Crystal & Symmetry & Method & Permittivity at 633 nm (ε1) & Permittivity at 633 nm (ε2) \\
\hline
tetragonal Ag$_{12}$GaSn$_3$ intermetallic & P4/mmm, no. 123 & r²SCAN & -17 & 5.9 \\
orthorhombic Ti$_2$Ir$_3$Al intermetallic & Cmmm, no. 65 & r²SCAN & 14 & 17 \\
hexagonal scandium vanadium boride (ScVB$_4$) & P6/mmm, no. 191 & r²SCAN & -0.42 & 25 \\
cubic Ag1 Cu4 Dy1 & F4̄3m & r²SCAN & -2.4 & 23 \\
orthorhombic Zr$_5$CoPt$_2$ intermetallic & Pbam, no. 55 & r²SCAN & -1.5 & 20 \\
LaTiAsO & P4/nmm & r²SCAN & 5.8 & 3.0 \\
orthorhombic platinum copper silicide (Pt$_5$Cu$_2$Si) & Pbam, no. 55 & r²SCAN & -8.0 & 21 \\
cubic scandium phosphide (Sc$_4$P$_3$) & I$\bar{4}$3d, no. 220 & r²SCAN & 3.8 & 10 \\
RuPd2In3 & P4/mmm & r²SCAN & -5.8 & 12 \\
tetragonal YPt$_5$Al intermetallic & P4/mmm, no. 123 & r²SCAN & 6.7 & 22 \\
tetragonal Ni$_2$ZnGa intermetallic & P4/mmm, no. 123 & r²SCAN & -4.4 & 10 \\
TiNbMo2 & Fm-3m & r²SCAN & -2.4 & 19 \\
tetragonal Pt$_5$CuAg$_2$ intermetallic & I4/mmm, no. 139 & r²SCAN & -17 & 22 \\
La2Ni4BiAs3 & P-4m2 & r²SCAN & 4.2 & 15 \\
tetragonal scandium rhodium indium boride (Sc$_2$Rh$_5$InB$_2$) & P4/mbm, no. 127 & r²SCAN & 4.4 & 20 \\
orthorhombic MoNiPt$_2$ intermetallic & Pmmn, no. 59 & r²SCAN & 8.8 & 48 \\
cubic silver tantalum oxide (Ag$_2$Ta$_2$O$_7$) & Fd$\bar{3}$m, no. 227 & r²SCAN & 1.2 & 1.5 \\
monoclinic praseodymium rhenium boride (Pr$_2$Re$_3$B$_6$) & C2/c, no. 15 & r²SCAN & 8.7 & 21 \\
Th2Co2Au & Cmmm & r²SCAN & -2.8 & 28 \\
Pd4Pt5Al4 & I4/m & r²SCAN & -7.1 & 21 \\
orthorhombic diniobium nitride (Nb$_2$N) & Pnnm, no. 58 & r²SCAN & 3.1 & 20 \\
tetragonal MgTi$_2$V intermetallic & P4/mmm, no. 123 & r²SCAN & 3.8 & 19 \\
monoclinic barium palladium platinum chloride (Ba$_4$PdPtCl$_2$) & P2/m, no. 10 & r²SCAN+rVV10 & 5.1 & 3.9 \\
orthorhombic Zr$_2$PdGa intermetallic & Amm2, no. 38 & r²SCAN & 0.34 & 19 \\
hexagonal Zr$_3$NiIrPdAl$_3$ & P$\bar{6}$, no. 174 & r²SCAN & 6.1 & 26 \\
tetragonal Ta$_4$W$_3$Mn intermetallic & P4/mmm, no. 123 & r²SCAN & -1.1 & 19 \\
tetragonal Ca$_2$PdPt$_3$Sn$_4$ intermetallic & P$\bar{4}$m2, no. 115 & r²SCAN & -11 & 12 \\
tetragonal YTiIr$_2$Al intermetallic & I$\bar{4}$m2, no. 119 & r²SCAN & 5.9 & 16 \\
tetragonal CaLaPd$_5$Sn$_2$ intermetallic & P4/mmm, no. 123 & r²SCAN & 3.0 & 19 \\
orthorhombic lanthanum rhodium copper silicide (La$_3$Rh$_2$Cu$_2$Si$_4$) & Immm, no. 71 & r²SCAN & 1.9 & 13 \\
LaPdScSe3 & P21/m & r²SCAN & 15 & 7.2 \\
Y2ZrSb3 & I4/mmm & r²SCAN+rVV10 & 9.2 & 12 \\